Simulation summary

compound	system	theory	remark	result
a-ZrO$_{2}$	reaction Zr-O + NH3 → Zr-NH2 + H-O of one molecule with one Zr-O bond, at one 2.02 Å bond picked for a low transition state, with the attacked Zr bonded to 6 O, and the leaving O to 3 Zr at angles of 130° and 132° to the bond, before the molecule comes	r²SCAN+rVV10	a learned potential made the glass	net Bader charge of the zirconium atom under attack 2.64 e; net atomic charge of the leaving O from Bader analysis -1.32 e
amorphous ZrSiO4	reaction Zr-O + H2O → Zr-OH + H-O of one molecule with one Zr-O bond, at one 2.07 Å bond picked for a low transition state, with the attacked Zr bonded to 5 O, and the leaving O to 3 Zr at angles of 99° and 155° to the bond, at the transition state	r²SCAN+rVV10	a learned potential made the glass; other bonds change too; the attacked bond doesn't fully break	net Bader charge of the zirconium atom under attack 2.66 e; net atomic charge of the leaving O from Bader analysis -1.34 e; Bader charge of the molecule-derived O -1.32 e; Bader charge q(H) of the transferred atom 0.63 e